DFT results

1. BaSnCuSe<sub>3</sub>, thin film exposing the (001) face, ~9 Å thick, indexed on the ordered crystal's axes: N12-SX work function 4.7 eV
2. Ba<sub>2</sub>Ag (space group P-3m1), (10-10) face, d<sub>slab</sub> = 16.4 Å: DFT-PBEsol work function 2.3 eV
3. TiTaNi<sub>2</sub>Si<sub>2</sub> (space group Amm2), (010) face, d<sub>slab</sub> = 5.9 Å: MVS work function 4.5 eV
4. CoPdNi2 (space group P3m1), (11-20) surface, 6.4 Å film: DFT-r2SCAN work function 4.5 eV
5. tungsten tetraboride (space group P6<sub>3</sub>/mmc), (10-10) face, d<sub>slab</sub> = 5.1 Å: DFT-HSE06 work function 4.6 eV
6. AgCu<sub>3</sub>Al<sub>3</sub> (space group R3m), (11-20) face, d<sub>slab</sub> = 6.9 Å: DFT-r2SCAN work function 4.2 eV
7. ScAu2Zn2Ga (space group P-3m1), (10-10) surface, 11.6 Å film: DFT-HSE06 work function 4.5 eV
8. TaW<sub>2</sub>Mo<sub>2</sub> (space group R-3m), (0001) face, d<sub>slab</sub> = 13.7 Å: r²SCAN+SOC work function 4.0 eV
9. YRuSn<sub>3</sub> (space group I4mm), (100) face, d<sub>slab</sub> = 9.3 Å: DFT-PBEsol (remark: doubtful: the cells may differ in a second way, such as a distortion that only some of them made, so their differences needn't come from the stated change) work function 4.2 eV
10. RhNi<sub>3</sub>Se<sub>8</sub> (space group P-3m1), nanosheet, 2L: optB86b-vdW work function 5.4 eV
11. SrNiGe<sub>2</sub> (space group Cmmm), (100) face, d<sub>slab</sub> = 10.3 Å: DFT-r2SCAN work function 3.6 eV
12. LaYNiCu (space group Amm2), (010) face, d<sub>slab</sub> = 7.5 Å: DFT-HSE06 work function 3.0 eV
13. Pd<sub>3</sub>Ni (space group I4/mmm), (100) face, d<sub>slab</sub> = 3.8 Å: vdW-DF-cx work function 4.9 eV
14. TaNi<sub>4</sub>Ga (space group C2/m), (100) face, d<sub>slab</sub> = 6.4 Å: vdW-DF3-opt1 work function 4.9 eV
15. Zr<sub>6</sub>CO<sub>2</sub> (space group P-31m), (10-10) face, d<sub>slab</sub> = 4.9 Å: DFT (LDA) work function 3.4 eV
16. BaPtZn (space group P6<sub>3</sub>/mmc), (11-20) face, d<sub>slab</sub> = 4.4 Å: DFT-HSE06 (remark: doubtful) work function 2.4 eV
17. W<sub>3</sub>CrB<sub>4</sub> (space group Imm2), (100) face, d<sub>slab</sub> = 7.7 Å: DFT-HSE06 work function 4.6 eV
18. Sc<sub>5</sub>Co<sub>2</sub> (space group C2/c), (001) face, d<sub>slab</sub> = 15.8 Å: DFT-HSE06 work function 3.3 eV
19. YNiCu (space group Pmma), (100) face, d<sub>slab</sub> = 10.0 Å: DFT-r2SCAN work function 3.6 eV
20. MnFeNi<sub>2</sub> (space group Pmmm), (110) face, d<sub>slab</sub> = 8.1 Å: DFT-PBEsol (remark: not the ground state) work function 4.8 eV
21. CaNiO<sub>3</sub> (space group R-3c), (11-20) face, d<sub>slab</sub> = 10.6 Å: BEEF-vdW work function 6.5 eV
22. Y<sub>4</sub>CuZn<sub>2</sub>Ga (space group R-3m), (11-20) face, d<sub>slab</sub> = 7.4 Å: DFT-r2SCAN work function 3.6 eV
23. Sc<sub>4</sub>AgZn (space group P4/mmm), (110) face, d<sub>slab</sub> = 9.2 Å: DFT (LDA) work function 3.4 eV
24. Au<sub>4</sub>Ag<sub>4</sub>Sn (space group I4/mmm), (110) face, d<sub>slab</sub> = 12.6 Å: DFT-HSE06 (remark: doubtful) work function 4.5 eV